{"compound": "monazite-type LaAsO4", "space_group": "P2_1/c", "method": "DFT (r2SCAN)", "D_calc [g/cm^3]": 5.53, "signed distance to the hull of all other phases (positive above) [meV per atom]": -186, "cohesive energy E_c [eV/atom]": 5.64}
{"compound": "Zr4WMoC2N2", "space_group": "Pmma", "method": "DFT (r2SCAN)", "cell volume per atom [Å³ per atom]": 13.3}
{"compound": "Si2As2H7", "space_group": "P2_1/c", "method": "a fit to the RPA's screening (on r2SCAN's bands)", "screening wave vector [Å⁻¹]": 1.12}
{"compound": "Ag3Ga3W2O12", "space_group": "Ia-3d", "method": "DFT (r2SCAN)", "D_calc [g/cm^3]": 7.26, "signed distance to the hull of all other phases (positive above) [meV per atom]": 99, "cohesive energy E_c [eV/atom]": 5.04}